Calculated properties

Formula & Symmetry & Method & Result \\
\hline
La$_2$TaPt$_4$Ge$_3$ & P-4m2 & r²SCAN & electrons per atom (filled shells, La 5d) 2.2; band centre from the Fermi level (filled shells, La 5d) -2.65 eV; electrons per atom (filled shells, La 4f) 0.2; band centre from the Fermi level (filled shells, La 4f) -2.05 eV; electrons per atom (filled shells, Ta 5d) 3.9; band centre from the Fermi level (filled shells, Ta 5d) -2.79 eV \\
TlMoH2Cl8 & P-1 & r²SCAN+U+rVV10 & electrons per atom (filled shells, Tl 6s) 2.0; band centre from the valence band top (filled shells, Tl 6s) -3.20 eV; electrons per atom (filled shells, Tl 6p) 0.7; electrons per atom (filled shells, Mo 4d) 4.4; electrons per atom (filled shells, H 1s) 0.4; band centre from the valence band top (filled shells, H 1s) -5.53 eV \\
C$_6$H$_8$AgIN$_2$ & P-1 & r²SCAN+rVV10 & electrons per atom (filled shells, Ag 4d) 9.9; band centre from the valence band top (filled shells, Ag 4d) -2.76 eV; electrons per atom (filled shells, C 2p) 2.8; band centre from the valence band top (filled shells, C 2p) -5.62 eV; electrons per atom (filled shells, N 2p) 3.8; band centre from the valence band top (filled shells, N 2p) -4.95 eV \\
Y$_3$GaSe$_6$ & Cmc2$_1$ & r²SCAN+rVV10 & electrons per atom (filled shells, Y 4d) 1.7; electrons per atom (filled shells, Ga 4s) 1.0; band centre from the valence band top (filled shells, Ga 4s) -7.25 eV; electrons per atom (filled shells, Ga 4p) 1.7; electrons per atom (filled shells, Se 4p) 4.7; band centre from the valence band top (filled shells, Se 4p) -2.11 eV \\